First-principles data

According to rVV10, Mo4SiC2P in P-6m2 has an E_form of -0.09 eV/atom.
At the PBEsol level, Ag2FeCuSb2O8 in P-4 shows an E_form of -0.73 eV/atom.
According to PBEsol, Fe2Al3 in P-3m1 (remark: not the ground state) has an E_form of -0.24 eV/atom.
According to RPA@r²SCAN, MoNi3 in Pmmm has an E_form of 0.02 eV/atom.
At the r2SCAN level, Sc3RhCo2Ge3 in Amm2 shows an E_form of -0.79 eV/atom.
According to MS-B86bl, Hf4ZrIr5 in P4/mmm (remark: doubtful: it includes the strain energy of another functional's geometry) has an E_form of -0.88 eV/atom.
At the PBEsol level, MgTaPd6 in P4/mmm shows an E_form of -0.57 eV/atom.
At the RPA@r²SCAN level, LiRuNiGa in F-43m (remark: doubtful: it includes the strain energy of another functional's geometry) shows an E_form of -0.16 eV/atom.
According to GAM, MgHf2Ni4Al in P-31m (remark: doubtful: it includes the strain energy of another functional's geometry) has an E_form of -0.26 eV/atom.
According to rVV10, C18H12N2Se2 in C2 has an E_form of 0.02 eV/atom.
At the r2SCAN level, Sn7Ge7Si2 in P3m1 shows an E_form of 0.07 eV/atom.
According to HSE06, CoPt3Fe4 in C2/m (remark: doubtful: it includes the strain energy of another functional's geometry) has an E_form of -0.31 eV/atom.
At the PBEsol level, AlGaSSe2 in P1 shows an E_form of -0.71 eV/atom.
At the r2SCAN level, TaMoSi2C4 in P3m1 shows an E_form of 0.13 eV/atom.
At the vdW-DF-cx level, HfMo3Se2Te6 in P3m1 (remark: doubtful: it includes the strain energy of another functional's geometry) shows an E_form of -0.42 eV/atom.
At the SevenNet-0 (machine-learned potential) level, CaCu2Te2 in P-3m1 shows an E_form of -0.65 eV/atom.